Simulation summary

At the RPBE level, Pd at the Ti position (Pd_Ti) in orthorhombic TiSi₂ (titanium disilicide) [Fddd] (lattice parameters ordered a < b < c) (remark: not checked against measurements) shows a ΔEf relative to the most stable Pd site (Ti-rich limit set by E_f = 0 for a native defect) of 1.23 eV, a ΔEf relative to the most stable Pd site (Si-rich limit set by E_f = 0 for a native defect) of 0.00 eV and a ΔEf relative to the most stable Pd site (midpoint chemical potentials) of 0.00 eV.